Y$_{4}$Pd$_{4}$SiBi (P4/m) was studied in PET-OMAD-S (machine-learned potential), where its formation energy per atom equals -0.87 eV/atom.
monoclinic InSe (C2/m) was studied in PBE+D3(BJ), where its shear modulus (VRH average) equals 18.23 GPa, its Young's modulus (Voigt–Reuss–Hill average) equals 46.09 GPa and its ΔE (vs. R3m phase) equals -1.51 meV atom⁻¹.
TiPtNi$_{2}$Si$_{4}$ (Pm) was studied in DFT (PBE), where its smallest first-neighbour distance of nickel equals 2.282 angstrom and its distance from Ni to its farthest first-shell neighbor equals 2.721 angstrom.
Ga2SbAs (P3m1) was studied in DFT-LDA, where its mean atomic volume equals 25.0 Å^3/atom.
Within Tersoff (force field), GeSi3 (P3m1) (-3% biaxial strain in the (0001) plane) is found to have an energy relative to the unstrained structure of 25.05 meV atom⁻¹ and an average of the two in-plane principal stresses (tension taken as positive) of -6.692 GPa.
Hf3CN2 (C2/m) (C2/m order with 39% unlike pairs) was studied in AM05, where its density of electronic states g(E) within roughly 0.4 eV on either side of the Fermi level equals 0.245 states/eV per atom.
Within r2SCAN meta-GGA, a nanosheet of cadmium chloride is found to have a CBM depth below vacuum of 3.74 eV.
cubic perovskite lead titanate (starting from the Pm-3m structure) was studied in MACE-MPA-0+D3(BJ) (machine-learned potential), where its ΔE (vs. P4mm phase) equals 17.70 meV atom⁻¹.
Within MACE-MPA-0 (machine-learned potential), Fe$_{2}$PdNi (P4/mmm) is found to have a shear modulus (VRH average) of 70.06 GPa, a Young's modulus (Voigt–Reuss–Hill average) of 183.4 GPa, an elastic stiffness constant C$_{11}$ of 193.1 GPa, an elastic stiffness constant C$_{12}$ of 136.8 GPa, an elastic stiffness constant C$_{13}$ of 130.1 GPa and an elastic stiffness constant C$_{33}$ of 274.8 GPa.
A sheet of CdPb3O4 (+2.4% biaxial strain in its plane) was studied in DFT-LDA, where its energy relative to the unstrained structure equals 7.106 meV atom⁻¹ and its mean in-plane stress (σ$_{xx}$ + σ$_{yy}$)/2 (negative in compression) equals 2.405 N/m.
Within WC, SrAg$_{4}$SbBi (R3m) is found to have a density of electronic states g(E) within roughly 0.2 eV on either side of the Fermi level of 0.192 states/eV per atom.
GePbC$_{2}$ (R3m) was studied in rev-vdW-DF2, where its density of electronic states g(E) within roughly 0.2 eV on either side of the Fermi level equals 0.376 states/eV per atom and its Fermi velocity averaged over the Fermi surface equals 4.967 10⁵ m/s.